Simulation summary

Compound  Case  Method  Remark  Result
the aqueous cleavage of the Si-Si bond of Si(SiH3)(OH)2-SiH3 (a cluster model of silicon) by acid hydrolysis with H3O⁺  3 further explicit waters, etchant at 1 mol/L, an alternative to the lowest path found, associative path  LC-ωPBE-D3(BJ)/SMD//B3LYP-D4  this method missed its lab check; probably too high, as the hydronium must stay beside the bond  Gibbs energy barrier at 25 °C (largest rise from the reactants or any minimum reached first) 163.9 kJ/mol
the aqueous cleavage of the Si-Si bond of Si(OH)F2-SiH3 (a cluster model of silicon) by HF2⁻  3 further explicit waters, etchant at 1 mol/L, associative path  r²SCAN-D4/SMD//B3LYP-D4  this method missed its lab check  Gibbs energy barrier at 25 °C (largest rise from the reactants or any minimum reached first) 56.9 kJ/mol; log10 of the Eyring rate per bond in s⁻¹ (25 °C, 1 mol/L of etchant) 2.8
splitting of the Ge-Ge bond by aqueous F⁻ in the GeH(GeH<sub>3</sub>)<sub>2</sub>-GeH<sub>3</sub> cluster representing germanium  3 additional explicit water molecules, 1 M etchant, direct pathway without adduct formation  r²SCAN-D4/SMD//B3LYP-D4  this method missed its lab check; ωB97M-V's barriers for Ge and SiGe are far above those from measured etch rates  Gibbs energy barrier at 25 °C (largest rise from the reactants or any minimum reached first) 149.6 kJ/mol; log10 of the Eyring rate per bond in s⁻¹ (25 °C, 1 mol/L of etchant) -13.4
wet-chemical oxidation of silicon by an aqueous HF/H<sub>2</sub>O<sub>2</sub> mixture as modeled at the Si-Si bond of the SiH<sub>2</sub>(SiH<sub>3</sub>)-SiH<sub>3</sub> cluster  3 additional explicit water molecules, 1 M preassociated etchant, single-step oxidation  ωB97M-V/SMD//B3LYP-D4  this method missed its lab check  Gibbs energy barrier at 25 °C (largest rise from the reactants or any minimum reached first) 129.9 kJ/mol; log10 of the Eyring rate per bond in s⁻¹ (25 °C, 1 mol/L of preassociated etchant) -10.0
aqueous cleavage of the Si-O bond of Si(OH)-O at a bridgehead of the cage Si(OSiH2O)3SiH (a cluster model of SiO2) by acid hydrolysis with H3O⁺  associative pathway, 3 additional explicit waters, etchant concentration 1 mol/L  ωB97M-V/SMD//B3LYP-D4  this method missed its lab check; probably too high, as the hydronium must stay beside the bond  Gibbs energy barrier at 25 °C (largest rise from the reactants or any minimum reached first) 92.7 kJ/mol; log10 of the Eyring rate per bond in s⁻¹ (25 °C, 1 mol/L of etchant) -3.5; log10 of the second-order Eyring rate constant per bond in L mol⁻¹ s⁻¹ (25 °C, dilute limit) -3.5
the aqueous cleavage of the Si-O bond of SiF3-OSiF3 (a cluster model of SiO2) by water  3 further explicit waters, in pure water, associative path  ωB97M-V/SMD//B3LYP-D4  this method missed its lab check  Gibbs energy barrier at 25 °C (largest rise from the reactants or any minimum reached first, even off the path) 32.8 kJ/mol; log10 of the Eyring rate per bond in s⁻¹ (25 °C, in pure water) 7.0
the aqueous cleavage of the Si-C bond of Si(OH)2F-CH3 (a cluster model of a low-k organosilicate) by water  3 further explicit waters, in pure water, direct path with no adduct  DLPNO-CCSD(T)/CBS//B3LYP-D4 plus ωB97M-V/SMD solvation  this method missed its lab check  Gibbs energy barrier at 25 °C (largest rise from the reactants or any minimum reached first) 197.8 kJ/mol; log10 of the Eyring rate per bond in s⁻¹ (25 °C, in pure water) -21.9
the aqueous cleavage of the Si-H bond of SiH2(GeH3)-H (a cluster model of SiGe) by OH⁻  3 further explicit waters, etchant at 1 mol/L, associative path  DLPNO-CCSD(T)/CBS//B3LYP-D4 plus ωB97M-V/SMD solvation  this method missed its lab check  Gibbs energy barrier at 25 °C (largest rise from the reactants or any minimum reached first) 75.9 kJ/mol; log10 of the Eyring rate per bond in s⁻¹ (25 °C, 1 mol/L of etchant) -0.5
ethylenediamine-assisted Si–O hydrolysis step in the aqueous etching of SiO<sub>2</sub> (modeled by the Si(OSiH<sub>3</sub>)(OH)<sub>2</sub>-OSiH<sub>3</sub> cluster)  associative pathway, 3 additional explicit waters, etchant concentration 1 mol/L  ωB97M-V/C-PCM//B3LYP-D4  this method missed its lab check  Gibbs energy barrier at 25 °C (largest rise from the reactants or any minimum reached first) 54.0 kJ/mol; log10 of the Eyring rate per bond in s⁻¹ (25 °C, 1 mol/L of etchant) 3.3
wet chemical oxidation of the Si-Si bond of Si(OH)<sub>3</sub>-SiH<sub>3</sub> (Si cluster model) with aqueous H<sub>2</sub>O<sub>2</sub>  stepwise oxidative pathway, 1 M etchant, 3 added explicit waters  ωB97M-V/SMD//B3LYP-D4  this method missed its lab check  Gibbs energy barrier at 25 °C (largest rise from the reactants or any minimum reached first) 104.3 kJ/mol; log10 of the Eyring rate per bond in s⁻¹ (25 °C, 1 mol/L of etchant) -5.5; log10 of the second-order Eyring rate constant per bond in L mol⁻¹ s⁻¹ (25 °C, dilute limit) -5.5
strained SiO<sub>2</sub> etching by HF<sub>2</sub>⁻(aq) (ring cluster SiF<sub>2</sub>O(SiH<sub>2</sub>O), Si-O bond broken at SiF<sub>2</sub>-O)  associative pathway, 3 additional explicit waters, etchant concentration 1 mol/L  PBE0-D3(BJ)/SMD//B3LYP-D4  this method missed its lab check  Gibbs energy barrier at 25 °C (largest rise from the reactants or any minimum reached first) 42.7 kJ/mol; log10 of the Eyring rate per bond in s⁻¹ (25 °C, 1 mol/L of etchant) 5.3
the aqueous cleavage of the Si-H bond of SiH(SiH3)2-H (a cluster model of silicon) by water (helped by HF)  3 further explicit waters, etchant at 1 mol/L, associative path  DLPNO-CCSD(T)/CBS//B3LYP-D4 plus ωB97M-V/SMD solvation  this method missed its lab check  Gibbs energy barrier at 25 °C (largest rise from the reactants or any minimum reached first) 149.9 kJ/mol; log10 of the Eyring rate per bond in s⁻¹ (25 °C, 1 mol/L of etchant) -13.5
aqueous cleavage of the Si-H bond of Si(OSiH3)3-H (a cluster model of silicon's native oxide) by water (helped by H3PO4)  plus 3 explicit H2O, etchant conc. 1 M, proceeding associatively on a path other than the lowest found  r²SCAN-D4/SMD//B3LYP-D4  this method missed its lab check  Gibbs energy barrier at 25 °C (largest rise from the reactants or any minimum reached first) 88.4 kJ/mol
the aqueous cleavage of the Si-O bond of Si(CH2NH2)(OH)2-OSiH3 (a cluster model of a low-k film or a silane's monolayer) by F⁻  3 further explicit waters, etchant at 1 mol/L, an alternative to the lowest path found, associative path  ωB97M-V/SMD//B3LYP-D4  this method missed its lab check  Gibbs energy barrier at 25 °C (largest rise from the reactants or any minimum reached first) 45.1 kJ/mol
Si(NH<sub>2</sub>)<sub>2</sub>F-NHSiH<sub>3</sub> + H<sub>3</sub>O⁺ acid hydrolysis reaction in water (Si–N cleavage, silicon nitride cluster model)  no further explicit waters, etchant at 1 mol/L, an alternative to the lowest path found, associative path  LC-ωPBE-D3(BJ)/SMD//B3LYP-D4  this method missed its lab check; with so few waters the separated reactants lie too high, so the etchant seems too reactive; ωB97M-V's Si-N barriers are far below those from measured etch rates  Gibbs energy barrier at 25 °C (largest rise from the reactants or any minimum reached first) 137.4 kJ/mol
aqueous cleavage of the Ge-N bond of Ge(OH)3-NHGeH3 (a cluster model of germanium oxynitride) by HF  associative pathway, 3 additional explicit waters, etchant concentration 1 mol/L  r²SCAN-D4/SMD//B3LYP-D4  this method missed its lab check  Gibbs energy barrier at 25 °C (largest rise from the reactants or any minimum reached first) 41.5 kJ/mol; log10 of the Eyring rate per bond in s⁻¹ (25 °C, 1 mol/L of etchant) 5.5
cleavage of the silicon–chlorine bond by aqueous F⁻ on a halogen-etched silicon surface modeled as a Si(SiH<sub>3</sub>)<sub>3</sub>–Cl cluster  associative pathway, 4 additional explicit waters, etchant concentration 1 mol/L  LC-ωPBE-D3(BJ)/SMD//B3LYP-D4  this method missed its lab check; rough, as its top isn't a saddle  Gibbs energy barrier at 25 °C (largest rise from the reactants or any minimum reached first) 44.4 kJ/mol; log10 of the Eyring rate per bond in s⁻¹ (25 °C, 1 mol/L of etchant) 5.0
the aqueous cleavage of the Si-Ge bond of SiH3-GeH3 (a cluster model of SiGe) by water  3 further explicit waters, in pure water, direct path with no adduct  ωB97M-V/SMD//B3LYP-D4  this method missed its lab check; ωB97M-V's barriers for Ge and SiGe are far above those from measured etch rates  Gibbs energy barrier at 25 °C (largest rise from the reactants or any minimum reached first) 107.8 kJ/mol; log10 of the Eyring rate per bond in s⁻¹ (25 °C, in pure water) -6.1
Si-Si bond cleavage in Si(OH)<sub>3</sub>-SiH<sub>3</sub> (a cluster model of silicon) by OH⁻ in aqueous solution  plus 6 explicit H2O, etchant conc. 1 M, proceeding associatively on a path other than the lowest found  LC-ωPBE-D3(BJ)/SMD//B3LYP-D4  this method missed its lab check  Gibbs energy barrier at 25 °C (largest rise from the reactants or any minimum reached first) 57.8 kJ/mol
water-induced Si–N bond scission in aqueous Si(CH<sub>3</sub>)(NH<sub>2</sub>)<sub>2</sub>-NHSiH<sub>3</sub> (a molecular model of SiCN)  +3 explicit H2O, pure H2O, associative  ωB97M-V/C-PCM//B3LYP-D4  this method missed its lab check; ωB97M-V's Si-N barriers are far below those from measured etch rates  Gibbs energy barrier at 25 °C (largest rise from the reactants or any minimum reached first) 81.4 kJ/mol; log10 of the Eyring rate per bond in s⁻¹ (25 °C, in pure water) -1.5
the aqueous cleavage of the Ge-Si bond of Ge(SiH3)F2-SiH3 (a cluster model of SiGe) by OH⁻  3 further explicit waters, etchant at 1 mol/L, associative path  ωB97M-V/SMD//B3LYP-D4  this method missed its lab check; ωB97M-V's barriers for Ge and SiGe are far above those from measured etch rates  Gibbs energy barrier at 25 °C (largest rise from the reactants or any minimum reached first) 119.6 kJ/mol; log10 of the Eyring rate per bond in s⁻¹ (25 °C, 1 mol/L of etchant) -8.2; log10 of the second-order Eyring rate constant per bond in L mol⁻¹ s⁻¹ (25 °C, dilute limit) -0.2
aqueous cleavage of the Zn-O bond of Zn(OH)(H2O)2-OGa(OH)2(H2O) (a cluster model of an oxide of In, Ga, Zn or Sn, such as IGZO or ITO) by water  3 extra explicit H2O, pure water, hydrolysis reaction  LC-ωPBE-D3(BJ)/SMD//B3LYP-D4  this method missed its lab check; the metal has fewer neighbors than in many solids, so may react far more easily than its film; the metal may hold too few waters; ωB97M-V's barriers on metals are below measured ones; forms with a further bridge, which can be much lower, were left out  Gibbs energy barrier at 25 °C (largest rise from the reactants or any minimum reached first) 36.0 kJ/mol; log10 of the Eyring rate per bond in s⁻¹ (25 °C, in pure water) 6.5
aqueous cleavage of the B-O bond of [B(OH)F2-OSiH3]⁻ (a cluster model of borosilicate glass) by H3PO4  plus 3 explicit H2O, etchant conc. 1 M, proceeding directly with no adduct on a path other than the lowest found  LC-ωPBE-D3(BJ)/SMD//B3LYP-D4  this method missed its lab check  Gibbs energy barrier at 25 °C (largest rise from the reactants or any minimum reached first) 91.1 kJ/mol
Ge-N scission by H<sub>3</sub>PO<sub>4</sub> at an oxidized Ge nitride surface (aqueous, cluster model Ge(OH)<sub>3</sub>-NH<sub>2</sub>)  associative pathway, 3 additional explicit waters, etchant concentration 1 mol/L  r²SCAN-D4/SMD//B3LYP-D4  this method missed its lab check  Gibbs energy barrier at 25 °C (largest rise from the reactants or any minimum reached first) 45.7 kJ/mol; log10 of the Eyring rate per bond in s⁻¹ (25 °C, 1 mol/L of etchant) 4.8
aqueous cleavage of the Hf-N bond of Hf(NH2)3-NHHf(NH2)3 (a cluster model of a nitrogen-rich nitride of Hf) by HF2⁻  alternative path (not the lowest found) with the incoming ligand adding to the metal first, 3 extra explicit waters, 1 M etchant  ωB97M-V/SMD//B3LYP-D4  this method missed its lab check; the metal has fewer neighbors than in many solids, so may react far more easily than its film; the metal may hold too few waters; ωB97M-V's barriers on metals are below measured ones; forms with a further bridge, which can be much lower, were left out  Gibbs energy barrier at 25 °C (largest rise from the reactants or any minimum reached first) 48.6 kJ/mol
aqueous cleavage of the Sn-O bond of Sn(OH)3-OIn(OH)2(H2O) (a cluster model of an oxide of In, Ga, Zn or Sn, such as IGZO or ITO) by H3PO4  with 3 extra explicit water molecules and 1 M etchant, route where the new group first attaches to the metal  ωB97M-V/C-PCM//B3LYP-D4  this method missed its lab check; the metal has fewer neighbors than in many solids, so may react far more easily than its film; the metal may hold too few waters; ωB97M-V's barriers on metals are below measured ones; forms with a further bridge, which can be much lower, were left out  Gibbs energy barrier at 25 °C (largest rise from the reactants or any minimum reached first) 67.1 kJ/mol; log10 of the Eyring rate per bond in s⁻¹ (25 °C, 1 mol/L of etchant) 1.0
Si–C bond cleavage in Si(OH)<sub>2</sub>F-CH<sub>2</sub>SiH<sub>3</sub> (SiC or SiCO cluster model) via acid hydrolysis with H<sub>3</sub>O⁺ in water  3 additional explicit water molecules, 1 M etchant, direct pathway without adduct formation  ωB97M-V/C-PCM//B3LYP-D4  this method missed its lab check; probably too high, as the hydronium must stay beside the bond  Gibbs energy barrier at 25 °C (largest rise from the reactants or any minimum reached first) 169.7 kJ/mol; log10 of the Eyring rate per bond in s⁻¹ (25 °C, 1 mol/L of etchant) -16.9
aqueous cleavage of the Si-O bond of Si(OH)2-O in the ring Si(OH)2O(SiH2O)4 (a cluster model of SiO2) by water (helped by H3PO4)  associative pathway, second alternative to the lowest one located, 3 additional explicit waters, etchant concentration 1 mol/L  LC-ωPBE-D3(BJ)/SMD//B3LYP-D4  this method missed its lab check  Gibbs energy barrier at 25 °C (largest rise from the reactants or any minimum reached first) 89.5 kJ/mol
attack by the O atom of aqueous NH<sub>2</sub>OH on SiO<sub>2</sub> (modeled by the Si(OSiH<sub>3</sub>)F<sub>2</sub>-OSiH<sub>3</sub> cluster) with rupture of the Si–O bond  associative pathway, 3 additional explicit waters, etchant concentration 1 mol/L  r²SCAN-D4/SMD//B3LYP-D4  this method missed its lab check  Gibbs energy barrier at 25 °C (largest rise from the reactants or any minimum reached first, even off the path) 46.0 kJ/mol; log10 of the Eyring rate per bond in s⁻¹ (25 °C, 1 mol/L of etchant) 4.7
Si-Si bond hydrolysis (Si cluster model: SiH(SiH<sub>3</sub>)<sub>2</sub>-SiH<sub>3</sub>, assisting ion: F⁻, solvent: water)  associative pathway, 3 additional explicit waters, etchant concentration 1 mol/L  r²SCAN-D4/SMD//B3LYP-D4  this method missed its lab check  Gibbs energy barrier at 25 °C (largest rise from the reactants or any minimum reached first) 122.1 kJ/mol; log10 of the Eyring rate per bond in s⁻¹ (25 °C, 1 mol/L of etchant) -8.6
Sn–N bond cleavage in Sn(OH)<sub>3</sub>-NHSn(OH)<sub>3</sub> (a cluster model of the oxidized tin nitride surface) by F⁻ in aqueous solution  with 3 extra explicit water molecules and 1 M etchant, route where the new group first attaches to the metal  PBE0-D3(BJ)/SMD//B3LYP-D4  this method missed its lab check; the metal has fewer neighbors than in many solids, so may react far more easily than its film; the metal may hold too few waters; ωB97M-V's barriers on metals are below measured ones; forms with a further bridge, which can be much lower, were left out  Gibbs energy barrier at 25 °C (largest rise from the reactants or any minimum reached first) 66.3 kJ/mol; log10 of the Eyring rate per bond in s⁻¹ (25 °C, 1 mol/L of etchant) 1.2
the aqueous cleavage of the Si-N bond of Si(NH2)3-N(SiH3)2 (a cluster model of silicon nitride) by HF2⁻ with NH4⁺  3 further explicit waters, etchant at 1 mol/L, its parts already together, an alternative to the lowest path found, associative path  ωB97M-V/C-PCM//B3LYP-D4  this method missed its lab check; ωB97M-V's Si-N barriers are far below those from measured etch rates  Gibbs energy barrier at 25 °C (largest rise from the reactants or any minimum reached first) 116.9 kJ/mol